formula  space group  system  theory  remark  result
N_O in a-InGaZnO4  -  O site originally coordinated by Ga (1.86 Å), Zn (1.97 Å) and In (2.21 Å), EF at the CBM, referenced to ½N2 and ½O2  HISS  a learned potential made the glass; not checked against measurements, and a related check on crystals missed; a single hole may be bound too weakly; one site in one model  defect formation energy E^f[X^q] for q = 0 4.81 eV
O vacancy near the interface of SiO2 on both polar faces of 4H-SiC  -  0.9 Å into the amorphous SiO2 from interface 1, the Si face, (0001), of 4H-SiC against SiO2, total charge +1, reaction: Si-H-Si → Si-Si + H on a nearby anion  DFT-r2SCAN  one path at one site in one model; the products have a lower arrangement; not checked against measurements  reverse reaction barrier 1.45 eV; reaction energy ΔEr (EFS − EIS) 0.96 eV
corundum (alumina)  -  Ga substituting for Al (Ga_Al), charge +1, spin 1/2, about C1 symmetry, nucleus: O with 3 Al at 1.85 to 2.03 Å, with the most spin  DFT-HSE06  -  principal component of A(¹⁷O) with the smallest absolute value 45.6 MHz; ¹⁷O principal hyperfine coupling constant (middle by magnitude) 45.9 MHz; oxygen-17 hyperfine interaction tensor eigenvalue farthest from zero -238 MHz; core spin-polarisation contribution to A_iso(¹⁷O) 79.6 MHz
the gas-phase ion-pair formation e⁻ + Te(tBu)2 → Te(tBu)⁻ + tBu⁺ + e⁻  -  -  r2SCAN-D4//ωB97X-D3(BJ)  not checked against measurements  thermodynamic threshold (T = 0 K) 6.67 eV
orthorhombic antipolar ZrO2 (space group No. 61, Pbca) containing boron on 12.5% of its cation sites and charge-balancing oxygen vacancies on 3.12% of its O sites  -  σ = 0, single SQS configuration, Zr28B4O62  r2SCAN+rVV10  not checked against measurements  pseudocubic short-axis length 5.039 angstrom; intermediate axis length of the pseudocubic unit cell 5.107 angstrom; largest pseudocubic lattice parameter 5.222 angstrom
α-cristobalite SiO2(101) with 4.9 F per nm²  -  etch step (*O)SiF3 + FNO(g) → *ONO + SiF4(g) (FNO breaking the last Si-O back bond; once the site has reacted with 2 HF), 1.63 nm² cell  HSE06-D3(BJ)//r2SCAN+rVV10 with a ωB97M-V cluster correction  r2SCAN+rVV10 missed its lab check on barriers; a lower path may exist  activation energy from the adsorbed state 0.75 eV; ΔETS vs. isolated reactants 0.33 eV; reverse activation energy relative to the adsorbed products 0.50 eV
reaction of F⁻ with the GeH(GeH3)2–H cluster model of Ge that breaks the Ge–H bond in water  -  1 further explicit water, etchant at 1 mol/L, direct path with no adduct  r2SCAN-D4/SMD//B3LYP-D4  this method missed its lab check; with so few waters the separated reactants lie too high, so the etchant seems too reactive; ωB97M-V's barriers for Ge and SiGe are far above those from measured etch rates  activation free energy at 25 °C (largest rise from the reactants or any earlier minimum) 135.8 kJ mol⁻¹; log10 of the Eyring rate constant per bond (s⁻¹) at 25 °C and 1 M etchant -11.0
gaseous IrO2I2⁻  -  singlet, anion of: diiododioxoiridium  PBE0-D3(BJ)//ωB97X-D3(BJ)  -  ΔE_elec(triplet − singlet) 0.59 eV
HfCl4 adsorbed on the Si-terminated HfSi(210) surface (b < c < a)  -  -  optB88-vdW//rev-vdW-DF2  the same calculation in rev-vdW-DF2 missed its lab check on binding energies  Gibbs adsorption energy within the harmonic approximation at 200 °C and 10 Pa -1.32 eV; Gibbs adsorption energy within the harmonic approximation at 300 °C and 10 Pa -1.05 eV; Gibbs adsorption energy within the harmonic approximation at 400 °C and 10 Pa -0.78 eV
gaseous ReCl3  -  name: rhenium trichloride  B2GP-PLYP-D3(BJ)//ωB97X-D3(BJ)  not checked against measurements; a ground state's spin is unsure; the ion may have a lower form  adiabatic electron affinity EA_ad 2.38 eV; negative-ion vertical detachment energy 2.99 eV
the gas-phase reaction Os(PF3)3 → Os(PF3)2 + PF3  -  -  ωB97M-V//PBE0-D3(BJ)  this method missed its lab check; a ground state's spin is unsure  bond dissociation enthalpy (BDE) at 298 K 200.4 kJ mol⁻¹; reaction Gibbs energy, ΔrG, at T = 298 K and p = 1 bar 151 kJ mol⁻¹; reaction Gibbs energy, ΔrG, at T = 500 K and p = 1 bar 115 kJ mol⁻¹; reaction Gibbs energy, ΔrG, at T = 700 K and p = 1 bar 79 kJ mol⁻¹
an N vacancy near the interface of Si3N4 on the polar faces of Al0.25Ga0.75N  -  5.3 Å into the amorphous Si3N4 from interface 2, the N face, (000-1), of Al0.25Ga0.75N against Si3N4, at a site bonded to 3 Si  TASK  one site in one model; includes a wider rearrangement of the stack; a lower state of another sort isn't counted; the same calculation in HSE06 missed its lab check  disproportionation energy U_eff for 2 D^q → D^(q+1) + D^(q−1), q = +1 2.51 eV; disproportionation energy U_eff for 2 D^q → D^(q+1) + D^(q−1), q = 0 -1.40 eV
WOCl4 + SiH2I2 → WOCl3I + SiH2ClI (gas-phase ligand exchange)  -  -  transition-state theory with Eckart tunneling on PBE0-D3(BJ)//ωB97X-D3(BJ)  not checked against measurements  log10 rate constant (cm3 molecule-1 s-1, 100 °C, high-P limit) -25.4; log10 rate constant (cm3 molecule-1 s-1, 200 °C, high-P limit) -23.3; log10 rate constant (cm3 molecule-1 s-1, 300 °C, high-P limit) -21.9; log10 rate constant (cm3 molecule-1 s-1, 400 °C, high-P limit) -20.9
O-deficient, Zn-doped monoclinic Hf0.5Zr0.5O2 (P21/c), 3.12% of cation sites holding Zn and 1.56% of O sites empty for charge neutrality  -  -2% biaxial strain relative to the polar phase's (111) plane, lowest-energy orientation for this phase, one Zr16Hf15ZnO63 SQS cell  r2SCAN+rVV10  the monoclinic phase is strongly distorted  average Z*_Born(Zn) 2.42 e; average Z*_Born(Hf) 5.18 e; average Z*_Born(Zr) 5.27 e; average Z*_Born(O) -2.61 e
amorphous In-Ga-Zn-O (In:Ga:Zn = 5:1:3)  -  O atom (bonded to 2 In and 2 Zn; 3.38 Å from the defect) at interstitial H (charge +1; as a hydroxyl; nearest metals Ga at 2.4 Å, Zn at 2.5 Å, Zn at 2.6 Å, Zn at 3.1 Å and Ga at 3.2 Å)  HSE06 on r2SCAN geometries  such values missed their lab check; a learned potential made the glass; includes a lasting rearrangement of the glass  C_Q (e²qQ/h) of ¹⁷O 2.76 MHz
NCO⁻ formation from AlCl(NCO) by gas-phase DEA with loss of neutral AlCl  -  -  B2GP-PLYP-D3(BJ)//ωB97X-D3(BJ)  not checked against measurements  thermodynamic threshold (T = 0 K) -0.30 eV
individual silver atom adsorbed on TiN(111) with a full oxygen adlayer continuing the nitrogen sublattice  -  -  rev-vdW-DF2  the same calculation in r2SCAN+rVV10 missed its lab check on metal adatoms; an idealized termination  adsorption energy relative to the free atom (negative = bound) -1.050 eV
Ru2Si  No. 62  free-standing (100) nanofilm (thickness 0.44 nm), 10 atomic layers thick, Ru surface and Si subsurface layers on each side, 0.18 Å apart before relaxation  RPBE on rescaled r2SCAN geometries  not checked against measurements  excess energy with respect to bulk at 0 K with diamond-cubic silicon as the reference for surplus atoms 0.640 eV atom⁻¹; surface energy per nominal area at 0 K (excess atoms referenced to diamond-cubic Si) 1.69 J/m^2
reaction Co(Me-amd)* + H* → Co* + HMe-amd* on Co(0001)  -  HMe-amd: N,N'-dimethylacetamidine, Me-amd: N,N'-dimethylacetamidinate  harmonic transition-state theory on optB88-vdW//rev-vdW-DF2  the same calculation in rev-vdW-DF2 missed its lab check on barriers; the saddle is only one stage's, and another may be higher; DFT didn't follow the whole path  base-10 logarithm of the per-site forward rate constant in s⁻¹ at 200 °C and unit coverages -3.8; base-10 logarithm of the per-site forward rate constant in s⁻¹ at 300 °C and unit coverages -0.8; base-10 logarithm of the per-site forward rate constant in s⁻¹ at 400 °C and unit coverages 1.3; log10(k_rev/s⁻¹) at 300 °C, per site at unit coverages 4.5
amorphous Ta2O5 with 4.7 OH per nm²  -  reaction O-H* + Hf(NMe2)4 → O-Hf(NMe2)3* + HNMe2 (Hf(NMe2)4 = tetrakis(dimethylamido)hafnium) at a full inhibitor layer of butanethiol (bound by BuSH + OH* → C4H9S* + H2O; 3.1 per nm²), less one molecule per cell,, 1.27 nm² cell, gas at 10 Pa  transition-state theory on optB88-vdW//r2SCAN+rVV10  not checked against measurements; an upper limit; one patch of a glass that a learned potential made; other bonds change too; the slab has a lower form; with estimated vibrations  log10(net TOF / s⁻¹) at 150 °C, without competing reactions 4.1; log10(net TOF / s⁻¹) at 250 °C, without competing reactions 4.1; log10(net TOF / s⁻¹) at 350 °C, without competing reactions 4.0
gaseous CH  -  name: methylidyne  ωB97M-V without VV10//ωB97X-D3(BJ)  -  dipole moment μ 1.46 D
surface reaction Ta(NH3)I* → TaI* + NH3* on the N termination of ε-phase TaN(10-11)  -  -  optB88-vdW//rev-vdW-DF2  the same calculation in rev-vdW-DF2 missed its lab check  activation energy (Ea) relative to the adsorbed reactant state 0.65 eV
solid Y(C12H19N2)(C5H5)2 (C12H19N2 has SMILES CC(C)[N-]C(NC(C)C)=C1C=CC=C1)  -  P21/c molecular crystal with 4 formula units in the primitive unit cell  r2SCAN-D4//rev-vdW-DF2  the same calculation in rev-vdW-DF2 missed its lab check on differences between like compounds  energy of sublimation in the static-lattice approximation 131.5 kJ mol⁻¹; ΔH_subl at 298 K (est., static energy less 2RT) 126.5 kJ mol⁻¹; D4 dispersion correction to the static sublimation energy 81.1 kJ mol⁻¹
monoclinic ZrO2  P21/c  B on O's site, on the 4e site with 3 Zr + 1 O neighbours at a mean 2.21 Å  DD-RSH-CAM  -  nearest-neighbour distance dNN of B (neighbour: O), charge +5 1.35 angstrom; Δr(B) from the lattice site, q = +5 2.53 angstrom; nearest-neighbour distance dNN of B (neighbour: O), charge +3 1.47 angstrom; Δr(B) from the lattice site, q = +3 1.36 angstrom; nearest-neighbour distance dNN of B (neighbour: O), charge +1 1.50 angstrom; Δr(B) from the lattice site, q = +1 1.46 angstrom
gaseous [Y(NHtBu)3]2  -  -  PBE0-D3(BJ)  -  shortest Y-N bond in the coordination sphere of the central atom 2.164 angstrom; longest center-to-ligand Y-N distance 2.373 angstrom; IAO atomic charge at the Y centre 1.24 e; Bader charge of the central Y atom 2.12 e; internuclear distance between the central atoms 3.535 angstrom
amorphous Si3N4 with 4.3 NH2 and 4.3 NH per nm²  -  reaction NH2* + Hacac → acac* + NH3 (Hacac = acetylacetone (enol)), 1.16 nm² cell, gas at 10 Pa  transition-state theory on r2SCAN+rVV10  this method missed its lab check on sticking probabilities; a higher saddle may lie on the way; an upper limit; its edge-sharing tetrahedra may be unusually reactive; one patch of a glass that a learned potential made; the slab has a lower form  log10(net TOF / s⁻¹) at 150 °C, without competing reactions -4.0; log10(net TOF / s⁻¹) at 250 °C, without competing reactions -3.6; log10(net TOF / s⁻¹) at 350 °C, without competing reactions -3.3; log10(net TOF / s⁻¹) at 450 °C, without competing reactions -3.0
stepped Mo(321) with one top-plane Mo atom replaced by Mg  -  -  RPBE on rescaled rev-vdW-DF2 geometries  the same calculation in rev-vdW-DF2 missed its lab check on pure metals  ΔE_sub (Mg from Mg(s), Mo to Mo(s)) -0.65 eV; energy of segregation from the corresponding site 4.0 Å deep to this site (negative if favorable) -1.45 eV
amorphous In-Ga-Zn oxide (In:Ga:Zn = 2:1:1)  -  O atom (bonded to 1 In and 2 Ga; 2.72 Å from the defect) at an O vacancy (charge 0; the missing O was bonded to 2 In and 1 Ga; nearest metals In at 1.6 Å, In at 1.8 Å, In at 2.7 Å, Ga at 2.8 Å and Ga at 3.4 Å)  DFT-r2SCAN  such values missed their lab check; a learned potential made the glass  C_Q (e²qQ/h) of ¹⁷O 4.67 MHz; asymmetry parameter η of the electric field gradient tensor 0.46
InMe3 adsorbed on bare Si(100), with buckled dimers (p(2×2))  -  coverage 0.85 per nm², reacted: split into InCH3 (on Si) and 2 × CH3 (on Si), 2 In-C bonds opened  HSE06-D3//r2SCAN+rVV10  the same calculation in r2SCAN+rVV10 missed its lab check; other products may be lower  reactive adsorption energy relative to the gas-phase molecule (negative = exothermic) -5.09 eV
AlHMe2 adsorbed on Si0.5Ge0.5(100)-(2×1), with one H on each dimer atom  -  undissociated, 0.82 molecules/nm²  HSE06-D3//r2SCAN+rVV10  not checked against measurements; one random arrangement of the alloy; counts from the monomer, though the vapour can be largely dimers  ΔE_ads (negative means binding) -0.91 eV
cubic boron arsenide  -  F substituting for As (F_As), charge q = 0, with off-site relaxation of F  r2SCAN + T-matrix and Boltzmann transport  this method missed its lab check  κph (T = 300 K, n_def = 1 × 10¹⁷ cm⁻³) 1400 W/(m·K); phonon heat conductivity for 1 × 10¹⁸ defects per cubic centimetre at 300 K 1070 W/(m·K); lattice heat conductivity for 1 × 10¹⁹ defects per cubic centimeter at 300 K 381 W/(m·K); lattice thermal conductivity at 300 K for a defect concentration of 1 × 10²⁰ cm⁻³ 97.8 W/(m·K)
AlN (wurtzite), Ga content 33.3% of cation sites  -  zero stress, one Al32Ga16N48 special quasirandom structure (SQS), single-domain  DFT (LDA)  the same calculation in r2SCAN+rVV10 missed its lab check  d33 4.4 pm/V; d31 -2.0 pm/V; d15 -3.5 pm/V; d33,f of a substrate-clamped film along the c axis 3.27 pm/V